r²SCAN+rVV10 predicts that Ag2CdSiTe3Se (P1) has a formation energy of -0.2 eV atom⁻¹.
r²SCAN predicts that Dy₅As₄S (I4/m, tetragonal) has a formation energy of -2.0 eV atom⁻¹.
r²SCAN+rVV10 predicts that AgCd₂InS₄ (Cm, monoclinic) has a formation energy of -0.6 eV atom⁻¹.
r²SCAN predicts that SrGe2 (Pnma) has a formation energy of -0.6 eV atom⁻¹.